Compound & Space group & Case & Method & Remark & Result \\
\hline
fifth transition state in the aqueous cleavage of the Si-N bond of Si(NH2)2(OH)-N(SiH3)2 (a cluster model of silicon nitride) by HF with H3O⁺ & - & 3 further explicit waters, etchant at 1 mol/L, its parts already together, associative path; at this point: 2 H transfers & B3LYP-D4/C-PCM & - & silicon–nitrogen separation along the bond to the leaving group 1.905 Å; imaginary frequency (absolute value) 313 cm^-1 \\
HfO$_{2}$($\bar{1}$11) (monoclinic, hydroxylated, 2.3 terminal OH nm⁻² + 2.3 bridging OH nm⁻²) & - & surface Hf atom (bonded to 7 O; 1.9 Å below the surface's top heavy atom; one of 3 alike) & PBEsol ΔSCF on r2SCAN+rVV10 geometries & its lab check passed, but had no case like this; less sure for a transition metal in a compound & E$_{B}$(Hf 4f7/2) − E$_{B}$(substrate Hf 4f7/2) -0.05 eV \\
bare copper(111) & - & reaction Hf(NMe2)4 → C8H23HfN4* + H* (by C-H scission; Hf(NMe2)4 = tetrakis(dimethylamido)hafnium) at a full inhibitor layer of hexafluoroacetylacetone (enol) (bound by Hhfac → C5HO2F6* + ½ H2; 2.7 per nm²), less one molecule per cell,, 1.48 nm² cell & rev-vdW-DF2//r2SCAN+rVV10 & not checked against measurements; a product has no bond to the surface, and might desorb; the inhibitors move aside, over an unknown barrier & reaction energy with the products still adsorbed, referenced to the separated reactants -0.78 eV \\
(100)-oriented TiO$_{2}$/HfO$_{2}$ superlattice in the rutile structure & - & 3 and 1 cation planes in turn, stress-free, space group P2, the ideal rutile cell's axes & r2SCAN+rVV10 & not checked against measurements; undoped rutile TiO2 comes out much too soft & mean Ti polar displacement ⟨u$_{a}$⟩ 0.000 Å; b component of the average Ti polar displacement 0.000 Å; mean polar displacement Δ_Ti along c 0.111 Å \\
gaseous CoCl2(OH) & - & name: dichloro(hydroxo)cobalt & B2GP-PLYP-D3(BJ)//ωB97X-D3(BJ) & not checked against measurements; not a one-electron transition, so may not be a spectrum's first strong band & VDE of the anion 4.44 eV \\
a-InGaO (In:Ga = 1:1) & - & Ga atom (with a share of the trapped electrons; neighbours O at 1.86, 1.87 and 1.94 Å; nearest metal In at 2.53 Å; 2.6 Å from the defect) at interstitial H (charge -1; as a hydroxyl; nearest metals Ga at 2.6 Å, In at 2.6 Å, In at 2.6 Å, In at 2.7 Å and In at 3.2 Å) & r²SCAN & not checked against measurements; a learned potential made the glass; it may ionize in a larger cell; metals trap two of the electrons, and in HSE06 such forms are almost never as stable as charge +1; without the cell's charged background, about 0.2 eV higher per unit of positive charge; with the core hole its sign may differ & initial-state ΔBE(Ga 1s) vs. the Ga mean in the defect-free film -0.03 eV; Ga 1s binding energy shift in the initial-state approximation, relative to the same atom without the defect -0.14 eV \\
Rb$_{3}$Au$_{7}$ & Cmmm, No. 65 & r2SCAN structure, axes a < c < b & r2SCAN + spin-orbit coupling + Boltzmann transport with a constant mean free path & not checked against measurements & transverse orbital magnetoresistance Δρ/ρ at Bλ = 100 T nm (averaged over three axes) 2.1 %; transverse orbital magnetoresistance Δρ/ρ at Bλ = 1000 T nm (averaged over three axes) 66 %; ordinary (orbital) longitudinal magnetoresistance averaged over three axes at a field–mean-free-path product of 100 T nm 0.71 %; ordinary (orbital) longitudinal magnetoresistance averaged over three axes at a field–mean-free-path product of 1000 T nm 17 % \\
silicon (Si) & Fd$\bar{3}$m, No. 227 & Cr_i at the 90° Shockley partial, Burgers vector 1/6⟨112⟩, line along ⟨110⟩, glide plane (111), core structure: glide set, with the single-period reconstruction, one defect per 15.4 Å of line & HSE06 on r2SCAN geometries & not checked against measurements & most stable charge state at the dislocation core with the Fermi level at mid-gap 1 e; stable q (bulk site, E$_{F}$ − E$_{V}$ = E$_{g}$/2) 1 e; Fermi level above the bulk VBM at which the defect at the core changes between charge states +1 and 0 0.84 eV \\
gaseous IrMeCl3 & - & name: trichloro(methyl)iridium & ωB97M-V//ωB97X-D3(BJ) & - & spin multiplicity of the ground state 2 \\
bare Ru(0001) & - & B atom (bonded to 3 Cl, and to 3 Ru of the surface) of intact adsorbed BCl3, coverage 0.99 per nm² & RPBE ΔSCF on r2SCAN+rVV10 geometries & not checked against measurements; at best metastable, as a reacted form is lower & XPS chemical shift of B 1s vs. B bonded to 3 Cl in BCl$_{3}$(g) (adsorbate-free surface work function added) -3.12 eV \\
gaseous WH2F4 & - & name: tetrafluorodihydridotungsten & ωB97M-V without VV10//ωB97X-D3(BJ) & - & electric dipole moment 0.95 D \\
InGaZnO$_{4}$ in the amorphous state & - & H atom (neighbours In at 1.82 Å (which has 4 O), In at 1.96 Å (5 O); nearest O at 2.52 and 2.53 Å) at interstitial H (charge -1; as H on metal; nearest metals In at 1.8 Å, In at 2.0 Å, Ga at 2.7 Å, Zn at 2.7 Å and Zn at 3.0 Å) & HSE06 on r2SCAN geometries & such values missed their lab check, which had only other elements; a learned potential made the glass; usually not the lowest form at this charge; includes a lasting rearrangement of the glass & ²H C_Q 0.062 MHz; EFG tensor asymmetry 0.25 \\
gallium arsenide (GaAs) & - & As$_{\mathrm{Ga}}$-O$_{\mathrm{As}}$ complex, in its lowest form at each charge & r²SCAN & - & relaxation volume in charge state -1 with the Fermi level at the valence band maximum -13.7 Å³; relaxation volume in charge state -1 with the Fermi level at the conduction band minimum -31.5 Å³; min. slope of formation energy vs. (001) biaxial tensile strain across orientational variants of the defect, q = -1, E$_{F}$ = VBM 15 meV/%; largest (most positive) strain derivative of the formation energy among defect orientations, (001) biaxial tension, charge state -1, Fermi level at the valence band maximum 184 meV/%; strain derivative of the defect formation energy for uniaxial stress along [110] (tensile strain positive), charge state -1, E$_{F}$ at the VBM, minimum over defect orientations -18 meV/%; maximum strain derivative of the defect formation energy over orientations, uniaxial tension along [110], charge state -1, Fermi level at the VBM 141 meV/% \\
an isolated pair of neutral Li and Ar atoms & - & lowest electronic state found, classical scattering by the repulsive part of the potential, by centre-of-mass energy & scalar-relativistic CCSD(T) & not checked against measurements & σ$_{m}$ at 100 eV 1.68 Å²; σ$_{m}$ at 300 eV 0.737 Å²; σ$_{m}$ at 1000 eV 0.274 Å²; σ$_{m}$ at 3000 eV 0.0871 Å² \\
dissociation of adsorbed CH$_{2}$CHC into adsorbed CHCHC and H on Mo(110) & - & - & r2SCAN+rVV10//rev-vdW-DF2 & not checked against measurements & energy of reaction with all species adsorbed separately -0.59 eV \\
the gas-phase dissociative electron attachment e⁻ + GeH(NMe2) → GeH + NMe2⁻ & - & - & r2SCAN-D4//ωB97X-D3(BJ) & not checked against measurements & thermodynamic threshold energy at 0 K 2.79 eV \\
originally adsorbate-free Ge(100) with buckled dimer rows in p(2×2) order, with 6.3 HF nm⁻² added by adsorption & - & 1.28 nm² cell & r2SCAN+rVV10 & a rebuilt layer, which a real surface needn't reach & mean Bader charge of added H bonded to 1 Ge -0.27 e; mean H-Ge bond length for added hydrogen bonded to 1 Ge 1.530 Å \\
the gas-phase dissociative ionization e⁻ + Ni(C2Me2)(CO)3 → Ni(C2Me2)(CO)2 + CO⁺ + 2 e⁻ & - & C2Me2: 2-butyne & B2GP-PLYP-D3(BJ)//ωB97X-D3(BJ) & not checked against measurements & thermodynamic threshold energy at 0 K 15.10 eV \\
a-In–Ga–Zn–O with cation ratio In:Ga:Zn = 2:1:1 & - & O atom (bonded to 1 In, 1 Ga and 1 Zn; 3.31 Å from the defect) at an O vacancy (charge 0; the missing O was bonded to 3 In and 1 Zn; nearest metals Zn at 1.8 Å, In at 1.9 Å, In at 2.1 Å, In at 2.2 Å and In at 3.6 Å) & HSE06 on r2SCAN geometries & such values missed their lab check; a learned potential made the glass; includes a lasting rearrangement of the glass & ¹⁷O C_Q 4.66 MHz \\
a-In–Ga–Zn–O with cation ratio In:Ga:Zn = 1:3:2 & - & Ga atom (bonded to 5 O; 3.49 Å from the defect) at an O vacancy holding one H (charge +1; as H on metal; the missing O was bonded to 1 Ga and 3 Zn; nearest metals Ga at 1.7 Å, Zn at 2.1 Å, Zn at 2.1 Å, Zn at 2.3 Å and Ga at 3.0 Å) & LAK on r2SCAN geometries & such values missed their lab check; a learned potential made the glass & ⁷¹Ga quadrupole coupling constant (C_Q) 24.5 MHz \\
α-niobium dioxide & I4$_{1}$/a, No. 88 & H$_{\mathrm{O}}$ defect, on the 16f site with 3 Nb neighbours at a mean 2.04 Å & HSE06 & may be too shallow; a charge may not be stable; this method missed its lab check on levels & emission FWHM at 300 K for hole capture in charge state 0 0.50 eV \\
SiMe3(NMe2) adsorbed on hydroxylated rutile SnO2(110), with 4.7 terminal OH and 4.7 bridging OH per nm² & - & coverage 0.78 per nm², intact & r2SCAN+rVV10 & - & adsorption-induced deformation energy of the surface 0.15 eV; adsorbate distortion energy 0.04 eV; ΔE$_{int}$ of the deformed adsorbate and slab -0.98 eV; E$_{ads}$,nl (nonlocal dispersion part of the adsorption energy) -0.43 eV \\
amorphous Al2O3 with 7.2 OH per nm² & - & surface Al atom (bonded to 5 O, and to F of the adsorbate; 1.9 Å below the adsorbate-free surface's top heavy atom) beside intact adsorbed HfF4, coverage 0.90 per nm² & r2SCAN on r2SCAN+rVV10 geometries & one small patch, and a learned potential made the glass; the surface is metastable, as it has a lower form; a bond of the surface opens & ground-state Bader charge of Al 2.52 e; net Bader charge of the core-ionized aluminum atom, core-hole charge included 2.99 e \\
the gas-phase ligand exchange WCl6 + BH3 → WHCl5 + BH2Cl & - & - & r2SCAN-D4//ωB97X-D3(BJ) (ωB97X-V for some structures) & not checked against measurements; one step's saddle wasn't found in DFT & enthalpy of the singlet transition state for step 1 of 2 relative to the separated reactants at 298 K 15.4 kJ mol⁻¹ \\
one Cr adatom on unsupported graphene with one missing C atom, under 4% biaxial tension & - & - & r2SCAN+rVV10 & not checked against measurements; leaving the opening costs more & penetration barrier through the sheet from the landing site 1.74 eV \\
Si_Rh in the first atomic plane of stepped Rh(211) & - & - & RPBE on rescaled rev-vdW-DF2 geometries & the same calculation in rev-vdW-DF2 missed its lab check on pure metals & energy to replace one rhodium atom with silicon using the elemental solids as reservoirs -2.12 eV; segregation energy relative to the equivalent site 4.5 Å below the surface (negative if this site is favored) -0.98 eV \\
β-gallium oxide & C2/m, No. 12 & C$_{\mathrm{O}}$ defect, on the O site with 3 Ga neighbours at a mean 1.87 Å, net spin 1 μB at charge +5 and 0 μB at charge +4 & DD-r2SCAN & it has rearranged away from the named sites; the same atoms are lower as another defect; an unsure charge correction; one vibration describes it poorly; such values missed their lab check & Huang–Rhys factor in charge state +5, starting from the geometry of charge state +4 62; effective phonon frequency ħΩ for charge state +5 in the +5/+4 configuration coordinate diagram 21 meV; Huang–Rhys factor in charge state +4, starting from the geometry of charge state +5 89; effective phonon frequency ħΩ for charge state +4 in the +5/+4 configuration coordinate diagram 24 meV; emission linewidth at 0 K for electron capture by the +5 charge state 0.38 eV \\
wurtzite ZnO alloyed with Li and B at 16.7% and 16.7% of the cation sites, respectively & - & stress-free, one quasi-random Zn32Li8B8O48 cell, uniform polarization reversal through the layered hexagonal structure & r2SCAN+rVV10 & - & volume per cation site (TS) 20.50 Å³; c/a ratio at the transition state 1.345; calculated VBM–CBM gap (at the transition state) 1.68 eV \\
rutile TiO2 & - & (101) film at +2% biaxial strain, space group P1 & LDA & not checked against measurements; its symmetry isn't settled & energy cost of straining the stress-free cell 28.9 meV per formula unit; average in-plane normal stress (positive in tension) 7.1 GPa \\
a-In–Ga–Zn–O with cation ratio In:Ga:Zn = 3:1:1 & - & O atom (bonded to 3 In and 1 Ga; 3.72 Å from the defect) at an O vacancy holding two H (charge +2; as one H on metal and a hydroxyl; the missing O was bonded to 2 In and 2 Zn; nearest metals In at 2.0 Å, Zn at 2.2 Å, In at 2.4 Å, Zn at 2.7 Å and Zn at 3.1 Å) & HSE06 on r2SCAN geometries & such values missed their lab check; a learned potential made the glass & ¹⁷O C_Q -1.66 MHz \\
a-In–Ga–Zn–O with cation ratio In:Ga:Zn = 3:1:2 & - & Ga atom (bonded to 4 O; 3.52 Å from the defect) at an O vacancy (charge 0; the missing O was bonded to 1 In and 3 Zn; nearest metals In at 1.7 Å, Zn at 2.0 Å, Zn at 2.3 Å, Zn at 2.5 Å and Zn at 3.4 Å) & HSE06 on r2SCAN geometries & such values missed their lab check; a learned potential made the glass; it may ionize in a larger cell & ⁷¹Ga quadrupole coupling constant (C_Q) 15.0 MHz \\
gas-phase reaction Ga(dmp) → Ga + dmp & - & dmp: 3-dimethylaminopropyl & ωB97M(2)//PBE0-D3(BJ) & not checked against measurements & bond strength as the dissociation enthalpy at T = 298 K 295.2 kJ mol⁻¹ \\